## Ti3SiO8 (space group C2/m), +2% biaxial strain in the (001) plane, other dimensions held
HSEsol results
calculated smallest direct gap: 2.831 eV

## Ba2PbHfO6 (space group P4/mmm)
PBE+U results
calculated smallest direct gap: 0.954 eV